A (110)-oriented surface of tetragonal TaTi4N4 (space group I4/m, #87) (top layer TiN, then TiN and Ta) was studied in r²SCAN, where its vacuum work function equals 2.93 eV.
A (111)-oriented surface of cubic SnMnCo2 (space group Fm-3m, #225) (top layer Co, then Sn) was studied in r²SCAN, where its vacuum work function equals 3.93 eV.
Within r²SCAN, a (111)-oriented surface of cubic InBiBa2O6 (space group Fm-3m, #225) (top layer half a plane of Bi, then BaO3) is found to have a vacuum work function of 4.68 eV.
The (001) surface of Mg2In3Sn3 (space group Pmmm) (ending in MgIn over 2 Sn) was studied in r²SCAN, where its vacuum work function equals 3.91 eV.
A (001)-oriented surface of tetragonal Al2Pd3Mg (space group P4/mmm, #123) (top layer half a plane of Mg, then Pd) was studied in r²SCAN, where its vacuum work function equals 3.19 eV.
Within r²SCAN, a (010)-oriented surface of orthorhombic Al4NiCe (space group Cmcm, #63) (top layer 1.5 Al (out of 2 Al), then Al) is found to have a vacuum work function of 4.21 eV.
A (10-1)-oriented surface of monoclinic Al14Ca13 (space group C2/m, #12) (top layer 2 Ca, then Ca) was studied in r²SCAN, where its vacuum work function equals 2.71 eV.
A (10-11)-oriented surface of rhombohedral NiCo2V (space group R-3m, #166) (top layer 2 Co, then VCo) was studied in r²SCAN, where its vacuum work function equals 4.68 eV.